Computed values

r2SCAN ΔSCF predicts that an O atom (of a hydroxyl; neighbours Zn at 1.94 Å (which has 3 O), Zn at 2.01 Å (4 O), Zn at 2.15 Å (4 O); H at 0.994 Å; 0.99 Å from the defect) at interstitial H (charge +1; as a hydroxyl; nearest metals Zn at 2.4 Å, Zn at 2.5 Å, Zn at 2.5 Å, Zn at 2.6 Å and Ga at 2.8 Å) in amorphous mixed oxide of indium, gallium and zinc in the atomic proportions 1:3:6 (remark: a learned potential made the glass; without the cell's charged background, about 0.2 eV higher per unit of positive charge) has an O 1s core-level binding energy shift relative to the O average in the defect-free film of 2.02 eV.

DFT (PBEsol) predicts that a 5-atom Zn cluster on W(110) (lowest form found, unreacted with the surface) (remark: the same calculation in r2SCAN+rVV10 missed its lab check) has an energy gain per atom on clustering of isolated adatoms (positive if clustering is favourable) of 0.23 eV, an energy required to detach a single atom from the cluster onto the bare surface as an isolated adatom of 0.35 eV, an energy per atom relative to the bulk metal of -0.47 eV, an Eb = (E_slab + n E_atom − E_cluster/slab)/n of 2.06 eV and a ΔE of fission into supported clusters of size 3 and 2 of 0.51 eV.

r2SCAN-D4//ωB97X-D3(BJ) gives the reactant complex of the gas-phase reaction Hf(N(CH3)2)3Cp + Si(OH)(NH2)3 → Hf(OSi(NH2)3)(N(CH3)2)3 + CpH (singlet; second reactant: a molecular model of a silanol on nitride; surface modeled: silicon nitride) (remark: not checked against measurements) a H_rel (298 K, separated reactants as zero) of -36.7 kJ mol⁻¹.

DFT (PBEsol) gives cubic TiN (Fm-3m) ([111] compression with full transverse and shear relaxation) a compressive true stress σ_true at 21% compressive strain of 68.1 GPa and a compressive true stress σ_true at 22% compressive strain of 65.7 GPa.

r2SCAN with HSE06 band edges predicts that interstitial Ti in monoclinic ZrO2 (P21/c) (in the growth that favours it most, with chemical potentials relative to the elements of -0.28 eV for Ti) (remark: a lower state may be missing; not checked against measurements) has a formation energy E_f of the defect with charge +3 for a Fermi level at the top of the valence band of -8.48 eV, a formation energy E_f of the defect with charge +2 for a Fermi level at the top of the valence band of -5.38 eV, a formation energy E_f of the defect with charge +1 for a Fermi level at the top of the valence band of -1.45 eV, a formation energy E_f of the defect with charge 0 for a Fermi level at the top of the valence band of 3.00 eV, a formation energy E_f of the defect with charge -1 for a Fermi level at the top of the valence band of 7.63 eV and a formation energy E_f of the defect with charge -2 for a Fermi level at the top of the valence band of 12.60 eV.

DD-r2SCAN predicts that an interstitial silver atom in alpha-quartz SiO2 (P3221) (total spin moment of 0 μB in the +1 charge state and 1 μB in the 0 charge state) (remark: one charge is never the lowest (negative U); such values missed their lab check) has an energy released on relaxing charge state +1 from the equilibrium geometry of charge state 0 to its own of 2.64 eV and an energy released on relaxing charge state 0 from the equilibrium geometry of charge state +1 to its own of 1.39 eV.

DFT (PBEsol) gives (Y,Ta)-codoped Hf0.5Zr0.5O2 in the non-polar Pbcn phase, with Y on 12.5% and Ta on 12.5% of cation sites (zero stress, one Hf12Zr12Y4Ta4O64 special quasirandom structure (SQS)) (remark: not checked against measurements) a shortest cell edge in the pseudocubic setting of 4.965 Å, a bpc (apc ≤ bpc ≤ cpc) of 5.213 Å and a maximum pseudocubic lattice parameter of 5.700 Å.

HISS gives an O vacancy near the interface in Hf0.5Zr0.5O2/SiO2/Si(001) (4.6 Å into the amorphous Hf0.5Zr0.5O2 from interface 2, the first interface of SiO2 with Hf0.5Zr0.5O2, total charge +1, reaction: H in the O vacancy → the vacancy + H on a nearby anion) (remark: one path at one site in one model; an end point may not be fully relaxed; the path dips below its start; the reactants have a lower arrangement; the end differs between HSE06 and r2SCAN; not checked against measurements) a reaction energy, ΔE of 0.95 eV.

r2SCAN+rVV10 predicts that a free-standing (100) film of 8 cation layers cut from tetragonal (P42/nmc) Hf0.5Zr0.5O2 (indexed on a 3.6 × 3.6 × 5.2 Å cell, Hf and Zr in alternate planes, with 3 × (O replaced by 2 F) on each face per 37 Å² cell) (remark: not checked against measurements; it may have no barrier to the lower form; only metastable) has an average bond length of 3-fold coordinated O at the surface with the lower vacuum level of 2.08 Å and an average Bader charge QB of oxygen with 3 neighbouring cations at the face where the vacuum level is lower of -1.29 e.

RPBE ΔSCF on r2SCAN+rVV10 geometries gives a Cl atom (bonded to B) of intact adsorbed BCl2 on clean Cu(111) surface (θ = 1.14 nm⁻²) (remark: not checked against measurements) a Cl 2p3/2 core-electron binding energy shift (ΔCEBE) relative to Cl bound to H in an isolated HCl molecule once the adsorbate-free substrate's work function is added of -3.69 eV.

harmonic transition-state theory on optB88-vdW//rev-vdW-DF2 predicts that SiCl2N(CH3)2* decomposition to N(CH3)2* and SiCl2* over the Si-terminated (210) facet of TiSi (lattice parameters ordered b < c < a) (remark: the same calculation in rev-vdW-DF2 missed its lab check on barriers) has a decadic logarithm of the forward rate coefficient in s⁻¹ at 200 °C of 6.5, a decadic logarithm of the forward rate coefficient in s⁻¹ at 300 °C of 7.7, a decadic logarithm of the forward rate coefficient in s⁻¹ at 400 °C of 8.6 and a log10 kb (s⁻¹ per site, unit coverages) at 300 °C of 10.8.

LAK on r2SCAN geometries predicts that an H atom (neighbours Ga at 1.52 Å (which has 4 O); nearest O at 2.35 and 2.52 Å) at an O vacancy holding one H (charge 0; as H on metal; the missing O was bonded to 3 Ga; nearest metals Ga at 1.8 Å, Ga at 1.8 Å, Ga at 2.5 Å, Ga at 3.1 Å and Ga at 3.4 Å) in Ga2O3 in the amorphous phase (remark: not checked against measurements; a learned potential made the glass; this form is never the stable one in HSE06) has a Fermi contact term of the ¹H hyperfine interaction of 31.4 MHz, a principal ¹H hyperfine coupling constant of least magnitude of 29.2 MHz, an intermediate-magnitude principal value of the ¹H hyperfine tensor of 30.1 MHz and a ¹H HFCC (largest-magnitude principal component) of 34.8 MHz.

HSE06 hybrid DFT predicts that an interstitial ruthenium atom in anatase TiO2 (I41/amd) (remark: the guest may have taken a host atom's site) has a shortest Ru–O bond length, q = +6 of 1.75 Å, a shortest Ru–O bond length, q = +5 of 1.84 Å and a shortest Ru–O bond length, q = +4 of 1.91 Å.

PBE0-D3(BJ) on r2SCAN+rVV10 geometries gives the reaction Al-O + H2O → Al-OH + H-O of one molecule with one Al-O bond in Al2O3 glass (one bond chosen for a low-lying TS, d(Al–O) = 1.72 Å, ∠Al–O–Al = 127° and 148° from this bond, 4 O on the attacked Al, 3 Al on the leaving O) (remark: barely checked against measurements; a learned potential made the glass; other bonds change too; probably about 0.2 eV too low, to judge by coupled cluster on molecules; the search is unsure in glasses with a metal; the attacked bond doesn't fully break; includes a lasting rearrangement of the glass; a higher saddle may lie on the way) an ETS (vs. free gas + empty glass) of -0.38 eV.

r2SCAN ΔSCF on r2SCAN+rVV10 geometries predicts that a surface O atom (bonded to H and Hf, and to Si of the adsorbate; 0.1 Å above the adsorbate-free surface's top heavy atom) beside reacted SiCl2 (split into ClSi (on Hf and O) and Cl (on Hf)) on hydroxylated (-111) face of monoclinic-phase HfO2 bearing 2.3 terminal and 2.3 bridging OH groups per square nanometer (θ = 0.76 nm⁻²) (remark: its lab check passed, but had no case like this; other products may be lower) has an O 1s BE (vs. E_vac of the adsorbate-free surface, one-point calibration to experiment) of 538.09 eV, an O 1s BE shift from the substrate signal of 2.89 eV, an initial-state term of ΔEB(O 1s) relative to the substrate line of 1.69 eV and a final-state relaxation term in BE(O 1s) − BE(substrate O 1s) of 1.20 eV.

r2SCAN meta-GGA gives O_i in a-In-Ga-Zn-O (In:Ga:Zn = 1:4:1) (at a site where it rests at charge 0 as a peroxide ion, with O bonded to Ga at 2.03 Å, Ga at 2.10 Å, and O bonded to Zn at 2.03 Å, In at 2.17 Å, In at 2.25 Å) (remark: a learned potential made the glass; not checked against measurements, and a related check on crystals missed; the RPA puts such levels lower in energy; one site in one model) a (0/2-) thermodynamic transition level below the conduction band edge of 1.30 eV.

HSE06 hybrid DFT gives an interstitial chlorine atom in tausonite (SrTiO3) (chemical potentials referenced to the elemental phases) (remark: a lower state may be missing; the guest may have taken a host atom's site; not checked against measurements) an energy of defect formation with the Fermi level at the gap centre of 3.82 eV, a thermodynamically stable charge state at EF = E_VBM + Eg/2 of 1 e, a formation energy E_f of the defect with charge +1 for a Fermi level at the top of the valence band of 2.16 eV and a formation energy E_f of the defect with charge -1 for a Fermi level at the top of the valence band of 6.14 eV.

transition-state theory on optB88-vdW//r2SCAN+rVV10 predicts that the reaction Mo(CO)6 → Mo(CO)5* + CO* at a full inhibitor layer of (dimethylamino)trimethylsilane (bound by SiMe3(NMe2) → SiC5H14N* + ½ H2; 2.0 per nm²), less one molecule per cell, on clean Mo(110) surface (1.54 nm² supercell, gas pressure 10 Pa) (remark: not checked against measurements; from a constrained structure, not a true saddle; the product can fall back, so it assumes a further step that takes 1 s; with estimated vibrations) has a log10 of the net rate per site in s⁻¹ at 150 °C, ignoring competing reactions of 3.8, a log10 of the net rate per site in s⁻¹ at 250 °C, ignoring competing reactions of 3.5 and a log10 of the net rate per site in s⁻¹ at 350 °C, ignoring competing reactions of 3.2.

r2SCAN with HSE06 band edges gives an interstitial sodium atom in wurtzite ZnO (remark: a lower state may be missing) a highest stable charge state of 1 e and a minimum stable charge q_min of 0.00 e.

optB88-vdW//rev-vdW-DF2 predicts that the reaction Rh(C2H4)2(Cp)* → Rh(cyclo[CCHCHCHCH])(C2H4)2* + H* on Rh(111) precovered with 5.7 NH per nm² (cell cross-section 1.57 nm^2) (remark: the same calculation in rev-vdW-DF2 missed its lab check on clean surfaces' barriers; any barrier to entering the layer is left out) has a transition-state energy referenced to the vapor-phase reactant of -0.05 eV.

r2SCAN on r2SCAN+rVV10 geometries predicts that Cl-doped 2H-MoSe2 (P63/mmc, 6.25% of Se sites substituted, 2.0×10²¹ cm⁻³) (bulk layered material, ordered neutral dopants, lattice constants fixed at pristine r2SCAN+rVV10 values, SOC neglected) (remark: not checked against measurements) has a projection of the CBM state onto Cl of 2.8 % and a CBM spin splitting (minority − majority) of 0.049 eV.

HSE06 on r2SCAN geometries predicts that an O atom (bonded to 3 In and 1 Zn; 3.33 Å from the defect) at an O vacancy (charge +2; the missing O was bonded to 2 In and 1 Zn; nearest metals In at 2.2 Å, Zn at 2.5 Å, Ga at 2.9 Å, In at 3.4 Å and Zn at 3.5 Å) in amorphous InGaZnO4 (cooled at 3 K/ps) (remark: such values missed their lab check; a learned potential made the glass) has an electric quadrupole coupling constant C_Q of the O-17 nucleus of -3.03 MHz.

r2SCAN on r2SCAN+rVV10 geometries predicts that the reaction P-O + HF → P-F + H-O of one molecule with one P-O bond in BPSG with an atomic ratio B:P:Si = 3:2:14 (modeled as Si28B6P4O75) (for one 1.56 Å P–O bond chosen for a low-energy transition state, attacked P bonded to 4 O, leaving O bonded to 1 P and 1 Si with a bond angle of 147°) (remark: the same calculation in r2SCAN+rVV10 missed its lab check on reaction energies; the glass is a bond-switching model) has an overall reaction energy from the free gas molecule and guest-free glass to the product (negative if downhill) of -0.42 eV.

LAK on r2SCAN geometries predicts that an In atom (bonded to 4 O; 3.87 Å from the defect) at an O vacancy holding one H (charge +1; as H on metal; the missing O was bonded to 2 In and 1 Ga; nearest metals In at 1.8 Å, In at 2.0 Å, Ga at 2.8 Å, In at 3.6 Å and Ga at 3.7 Å) in amorphous In-Ga oxide (In:Ga = 1:1) (remark: such values missed their lab check, which had only other elements; a learned potential made the glass; includes a lasting rearrangement of the glass; the sign means little, as η is near 1) has a C_Q(¹¹⁵In) of -282 MHz.

scalar-relativistic r2SCAN gives an isolated pair of neutral He and Li atoms (lowest electronic state found, relative to the separate atoms) (remark: not checked against measurements) a pair interaction energy at an interatomic distance of 1.2 Å of 1.470 eV, a pair interaction energy at an interatomic distance of 1.3 Å of 1.008 eV, a pair interaction energy at an interatomic distance of 1.4 Å of 0.724 eV, a pair interaction energy at an interatomic distance of 1.5 Å of 0.548 eV, a pair interaction energy at an interatomic distance of 1.6 Å of 0.437 eV and a pair interaction energy at an interatomic distance of 1.8 Å of 0.312 eV.

ωB97X-D3(BJ) predicts that gaseous ZrCp2⁻ (quartet, anion of: bis(cyclopentadienyl)zirconium) has a Hirshfeld charge on Zr of -0.02 e, a sum of Hirshfeld atomic charges over each C5H5 ligand of -0.49 e, a Hirshfeld Nα − Nβ for the Zr atom of 2.06 and a Hirshfeld spin population on each cyclopentadienyl ligand of 0.47.

HSE06 hybrid DFT predicts that the Mg_In-H complex near the amorphous Al2O3/bixbyite In2O3(001) interface (in the bixbyite In2O3 region, d = 3.8 Å from interface 1) (remark: one site in one model; the passivant doesn't stay bonded at the defect) has a net spin moment, q = +2 of 0.00 μB.

r2SCAN+rVV10//rev-vdW-DF2 predicts that the reaction TiF* → Ti* + F* on Al-terminated γ-TiAl(110) (remark: the same calculation in rev-vdW-DF2 missed its lab check; the energy of spin polarization is rev-vdW-DF2's; the slab's lower magnetic state isn't used) has an energy barrier for the surface reaction from the adsorbed initial state of 1.20 eV.

rev-vdW-DF2//r2SCAN+rVV10 predicts that the reaction O-H* + Hf(NEtMe)4 → O-Hf(NEtMe)3* + HNEtMe (first ligand exchange) on silicon (100)-(2×1) surface passivated with one OH and one H per dimer, OH groups in a line on one side of the dimer row (periodic surface cell, 1.18 nm²) (remark: not checked against measurements) has a reaction energy ΔE, separated reactants → separated products of -1.55 eV, an energy of the separated products relative to the separated reactants, at the best site found of -1.67 eV, a reaction energy to the adsorbed product state, referenced to the separated reactants, before desorption of -2.13 eV and a ΔE_des of the gaseous product of 0.58 eV.

rev-vdW-DF2 predicts that an ordered monolayer of the thiol C11H24S (R-SH → RS* + ½ H2, R = undecyl) on bare Ru(0001) surface (areal density 4.54 nm⁻², 2-molecule supercell) (remark: this kind of calculation missed its lab check; such tilts were far too large) has an average tilt of the tails away from the perpendicular to the surface of 40.5 degrees.

LAK ΔSCF on r2SCAN geometries gives an O atom (neighbours In at 2.14 Å (which has 5 O), In at 2.18 Å (6 O), In at 2.29 Å (4 O), In at 2.34 Å (6 O); 2.76 Å from the defect) at an O vacancy (charge 0; the missing O was bonded to 3 In; nearest metals In at 1.7 Å, In at 2.0 Å, In at 2.1 Å, In at 3.7 Å and In at 3.7 Å) in In-Ga-O in the amorphous phase (In:Ga at. ratio 3:1) (remark: not checked against measurements; a learned potential made the glass; the structure isn't a minimum in HSE06; it may ionize in a larger cell) an O 1s core-level binding energy shift relative to the O average in the defect-free film of -0.07 eV.

r2SCAN+rVV10 gives the reaction AlCl3(g) → AlCl2* + Cl* (dissociative adsorption; AlCl2 goes to the N rest atom and Cl to the Ga adatom) at an adatom and the nearest rest atom (bare Ga and bare N) on clean GaN(000-1) surface with gallium adatoms in a (2×2) arrangement (periodic surface cell, 1.05 nm²) a transition-state interatomic distance of the Al–N bond made in the reaction of 1.79 Å, a transition-state interatomic distance of the Cl–Ga bond made in the reaction of 2.16 Å, a transition-state interatomic distance of the Al–Cl bond broken in the reaction of 3.82 Å and a lower bound on the imaginary vibrational wavenumber of the transition state of 68 cm-1.